{"compound": "Pb2FeOsO6", "space_group": "I4mm", "method": "GGA-PBE", "net spin moment [μB per atom]": 0.20}